Computed values

Zr(Ta) in TaLiNa2S4 in P-42m (1 in every 4 substituted) was studied in GGA-PBEsol, where its energy of substitution equals 1.01 eV.

Within r²SCAN, Ag2Y8Cd5Mg in I4/mmm is found to have an average DOS within approximately ±0.4 eV of the Fermi level of 0.769 states/eV per atom and a mixing energy relative to Mg3Y4Ag and Cd3Y4Ag in the P4/mmm structure of -1.114 meV/atom.

Cu7Al in Fm-3m was studied in HSE, where its average DOS within approximately ±0.4 eV of the Fermi level equals 0.219 states/eV per atom.

A neutral C interstitial in Cr2Pd9Sb in P4/mmm (24-atom cell, from the pure elements) was studied in r²SCAN, where its formation enthalpy equals 1.53 eV.

Within r2SCAN-L, W(Sc) in ScTe2 in C2/m (1 in every 10 substituted) is found to have an average DOS within approximately ±0.4 eV of the Fermi level of 0.322 states/eV per atom.

Within mTASK, the (010) surface plane of Al2InP2Sb in Imm2 (12.4 Å thin film) is found to have an electron affinity χ of 3.57 eV.

A (100) film of Sr2RhCuO6 (about 10 Å thick, with S for the outermost O) was studied in HSE, where its highest spin moment of any atom equals 1.120 μB.

Within GGA-PBEsol, a (010) slab of Cr2W3V3 (~8 Å thick ({110} of the parent tetragonal lattice)) is found to have an a-axis length of 4.216 Å, a b lattice parameter of 12.04 Å, an average distance from each atom to its closest neighbor of 2.497 Å and a thickness t measured between outermost atomic centres of 6.395 Å.